DFT results

At the HSE level, PdSi (Pm-3m) shows a calculated energy gap of 0.00 eV. Experimentally, PdSi (B31, Pnma) has a band gap of 0 eV (a metal, no gap). According to HSE03, monoclinic Y3ScGeBiTe2 (Pm) has a calculated energy gap of 0.00 eV. At the PBE0 level, orthorhombic GeSc2S2Te2 (Imm2) (+1.5% uniaxial strain along [010], other dimensions held) shows a calculated energy gap of 0.78 eV. According to HSEsol+SOC, cubic Ba2ZrTaO6 (Fm-3m) has a calculated energy gap of 0.00 eV. At the HSE level, tetragonal BeGa2Te4 (I-4) shows a calculated energy gap of 1.62 eV. At the r2SCAN50 level, orthorhombic C10H10Ru (Pnma) shows a calculated energy gap of 8.42 eV. At the r²SCAN level, orthorhombic NTe (Cmcm) (started as Cmcm) shows a calculated energy gap of 0.00 eV. At the TASK level, hexagonal WO3 (tungsten trioxide) (P6322) shows a calculated energy gap of 1.94 eV. In experiments on WO3 (phase not stated), the band gap is 2.8 eV (orthorhombic).